Calculations on tetragonal germanium disulphide (#122) with at 0 K, r2SCAN+rVV10 yield a largest linear electro-optic coefficient at constant strain of 4.90 pm/V, a clamped Pockels figure of merit n³r maximised over direction of 63.8 pm/V and a largest clamped electro-optic figure of merit n³r/ε with ε along the field of 7.93 pm/V.

With PET-OMAD, Reuss's bound at 300 K (on a structure that the potential relaxed and DFT didn't), we obtain for AuCa₂Sb (#225) a MLFF Reuss bound on the bulk modulus at T = 300 K of 44 GPa.

With r²SCAN, we obtain for TaLiOF₄ (#9) a magnetization M of 0.00 μB/atom.

With r²SCAN, we obtain for AlHfF7 (P21) a theoretical min. direct gap of 7.50 eV.

With r²SCAN, we obtain for HoScO3 (Pnma) a shear modulus μ of 90 GPa and a Young's modulus (Y) of 232 GPa.

With a learned potential, at 300 K with vibrations, on a structure that the potential relaxed and DFT didn't, we obtain for Sn₂Ni₂Tb (#11) a volume at 300 K from a machine-learned potential including vibrational effects of 19.06 A^3/atom.

Calculations on CrB-type HfAl (Cmcm) with r²SCAN yield a theoretical density of 9.08 g/cc, a formation energy ΔE_cp relative to the most competing phases of 13 meV/atom and a DOS at E_F of 0.52 per eV per atom. Experiment gives it a density of 8.97 g/cm³ (Bf type, powder, directly measured density).

Calculations on AlTiTaO6 (P-421m) with r²SCAN yield a heat of formation of -3.22 eV atom⁻¹.